DFT results

Task: estimate the HSE06 hybrid DFT result for the Hf_Al–Hf_Al center in AlN (charge +1, spin 1/2, about Cs symmetry, nucleus: Al with 4 N at 1.87 to 1.91 Å, 3.08 Å from the atom with the most spin) (remark: the isotropic part lacks core polarization).
Answer: ²⁷Al isotropic hyperfine coupling constant -7.34 MHz and ²⁷Al dipolar hyperfine coupling b (A_∥ = a_iso + 2b) 3.90 MHz

Q: What does HSE06 on r2SCAN+rVV10 geometries give for polar orthorhombic (Pca21) HfO2 with Gd on 6.25% of the cation sites and compensating vacancies on 1.56% of the O sites ((001) film at +3% biaxial strain, one quasi-random Hf30Gd2O63 cell, uniform polarization reversal with oxygen crossing the cation planes, through Pbcm) (remark: 4f levels left out)?
A: The calculated band gap (at the transition state) is 4.51 eV.

Task: estimate the r2SCAN+rVV10 on rescaled rev-vdW-DF2 geometries result for a single Pd-for-Ni substitution 0.1 Å under the mixed Ni–Si termination of NiSi(010) (lattice parameters b < a < c) (remark: the same calculation in rev-vdW-DF2 missed its lab check on pure metals).
Answer: formation energy of substitutional Pd on the Ni site, referenced to solid Pd and ferromagnetic solid Ni -0.40 eV and segregation energy E_seg with respect to the same type of site at a depth of 5.0 Å (negative if this site is favoured) -0.65 eV

Q: What does r2SCAN + one-dimensional multiphonon theory with HSE06 coupling give for the point defect Fe_Ti in rutile TiO2 (P42/mnm, #136) (M_tot = 4 μ_B at q = 0, M_tot = 5 μ_B at q = -1) (remark: the carrier changes its orbital on the way; depends on the cell's size; from an extrapolated curve; such values missed their lab check badly, and real capture can be far faster)?
A: The electron-capture cross section of the 0 charge state at 300 K, direct multiphonon process is 1.5e-18 cm².

Task: estimate the r2SCAN+rVV10 result for the band of the bend of OH bonded to Si (mixed with the Si-O stretch of OH bonded to Si; the lower in wavenumber of 2 such; 3 modes per cell) at the reacting site before the step O-MoOCl3* + H → O-MoOCl2* + HCl (earlier: MoOCl4 binds at O-H and loses Cl as HCl) on α-cristobalite SiO2(101) surface with 4.9 single silanol groups per nm² (1.6 nm² surface cell) (remark: such values missed their lab check in r2SCAN+rVV10).
Answer: lower end of the band's harmonic frequency range 865 cm^-1, maximum harmonic wavenumber among the band's modes 894 cm^-1, harmonic wavenumber for polarization perpendicular to the surface 892 cm^-1 and ω_harm (E ∥ surface) 878 cm^-1

Q: What does HSE06//r2SCAN+rVV10 give for the reaction H2O(g) → O(surface) + H2(g) on initially bare 4H-SiC(11-20), after adsorbing 29.8 O per nm² (1.07 nm² cell) (remark: r2SCAN+rVV10 missed its lab check on metals; a rebuilt layer, which a real surface needn't reach)?
A: The mean ΔE_rxn from zero up to this coverage is -0.75 eV.

Task: estimate the HSE06 hybrid DFT result for Y on Zr's site next to a vacancy of O in ZrSiO4 (I41/amd) (charge 0, spin 1/2, about Cs symmetry, nucleus: Zr with 8 O at 2.11 to 2.28 Å, 3.66 Å from the atom with the most spin) (remark: this charge is never the stable one; the isotropic part is numerically unsure by about 3 MHz; the isotropic part lacks core polarization).
Answer: ⁹¹Zr isotropic hyperfine coupling constant -15.9 MHz

Q: What does B3LYP-D4/C-PCM give for the aqueous-phase intermediate in acid hydrolysis of the Si-Ge bond of cluster SiH(OH)2-GeH3 (SiGe model) with H3O⁺ (3 further explicit waters, etchant at 1 mol/L, direct path with no adduct; at this point: with the bond broken and a new group on the center)?
A: The Si–Ge distance to the leaving group is 4.197 angstrom.